tetragonal Cu3Zn (I4/mmm), silver substitutional on copper (site 2 of 2), 1 in 24 | DFT (r2SCAN) | lattice constant a 3.614 Å | lattice constant c 7.415 Å | mean distance from the doped site to its 12 nearest neighbours 2.636 Å | change in volume per atom 1.668 %
LaYbO3 (Pnma), neutral Li interstitial, 40-atom cell | DFT (PBEsol) | largest shift of a host atom 0.308 Å